MgMoO<sub>4</sub>·H<sub>2</sub>O (space group #2), O vacancy, 2i site, fractional coordinates 0.41, 0.03, 0.22, growth regime where this defect forms most readily by r2SCAN with HSE06 band edges (remark: further charges may be stable) -> defect formation energy E^f for a mid-gap Fermi level 1.42 eV
GeTa<sub>2</sub>O<sub>6</sub> (space group #9), Cl on the O site, 4a site (0.42, 0.42, 0.08), most favorable growth conditions for the defect by r2SCAN with HSE06 band edges -> defect formation energy E^f for a mid-gap Fermi level 1.64 eV
collinsite (Ca<sub>2</sub>Mg(PO<sub>4</sub>)<sub>2</sub>·2H<sub>2</sub>O), Mg-on-Ca antisite, in the growth regime where the defect forms most readily by r2SCAN with HSE06 band edges (remark: further charges may be stable) -> defect formation energy E^f for a mid-gap Fermi level 0.54 eV
Cu<sub>2</sub>ZnGeTe<sub>4</sub> (space group #82), Ni on the Zn site, in the growth regime where the defect forms most readily by r2SCAN+rVV10 with HSE06 band edges -> defect formation energy E^f for a mid-gap Fermi level 0.41 eV
C<sub>12</sub>H<sub>18</sub>Br<sub>4</sub> (space group #9), S on the Br site, 4a site at x = 0.29, y = 0.46, z = 0.64, in equilibrium with the competing phases the host would decompose into by r2SCAN+rVV10 with HSE06 band edges -> defect formation energy E^f for a mid-gap Fermi level 1.51 eV
Cs<sub>2</sub>Ac<sub>2</sub>ZrSe<sub>6</sub> (space group #12), Ac-on-Zr antisite, in the growth regime where the defect forms most readily by r2SCAN+rVV10 with HSE06 band edges (remark: further charges may be stable) -> defect formation energy E^f for a mid-gap Fermi level 0.37 eV
KCu<sub>2</sub>NbSe<sub>4</sub> (space group #40), Ho on the Cu site, 4b (0.25 0.39 0.25), allowed μ<sub>i</sub> giving the lowest defect E<sub>form</sub> by r2SCAN+rVV10 with HSE06 band edges -> defect formation energy E^f for a mid-gap Fermi level 3.28 eV
Pb5Ti5O14 (space group P1), O vacancy, site 1a at 0.8 0.89 0.59, in the growth that favours it most by r2SCAN with HSE06 band edges (remark: further charges may be stable) -> defect formation energy E^f for a mid-gap Fermi level 2.43 eV
PtSi<sub>3</sub>P<sub>2</sub> (space group #1), P vacancy, 1a site (0.94, 0.56, 0.6), most favorable growth conditions for the defect by r2SCAN with HSE06 band edges -> defect formation energy E^f for a mid-gap Fermi level 2.55 eV
Mg5ZnO6 (space group C2/m), Dy on Zn's site, in the growth that favours it most by r2SCAN with HSE06 band edges -> defect formation energy E^f for a mid-gap Fermi level 1.22 eV
SrZn<sub>2</sub>(AsO<sub>4</sub>)<sub>2</sub> (space group #14), Zn vacancy, 4e site, x = 0.43, y = 0.07, z = 0.72, in the growth limit that most favours the defect by r2SCAN with HSE06 band edges (remark: further charges may be stable) -> defect formation energy E^f for a mid-gap Fermi level 3.07 eV
monoclinic Cu<sub>2</sub>SnS<sub>3</sub>, Mg on the Cu site, 4a site (0.01, 0.25, 0.5), most favorable growth conditions for the defect by r2SCAN with HSE06 band edges (remark: further charges may be stable) -> defect formation energy E^f for a mid-gap Fermi level 0.46 eV
pyroxene CaZnGe<sub>2</sub>O<sub>6</sub>, Ca-on-Zn antisite, in the growth regime where the defect forms most readily by r2SCAN with HSE06 band edges -> defect formation energy E^f for a mid-gap Fermi level 0.43 eV
Cs<sub>3</sub>B<sub>6</sub>H<sub>12</sub>Se<sub>4</sub>Br (space group #186), Ba on the Cs site, host decomposition products as atomic reservoirs by r2SCAN with HSE06 band edges -> defect formation energy E^f for a mid-gap Fermi level 2.08 eV
Cu2CdSiS4 (space group Pmn21), Mg on Cu's site, in the growth that favours it most by r2SCAN with HSE06 band edges (remark: further charges may be stable) -> defect formation energy E^f for a mid-gap Fermi level 0.81 eV
BaGe<sub>2</sub>As<sub>2</sub> (space group #105), Sn on the As site, in the growth regime where the defect forms most readily by r2SCAN+rVV10 with HSE06 band edges -> defect formation energy E^f for a mid-gap Fermi level 1.48 eV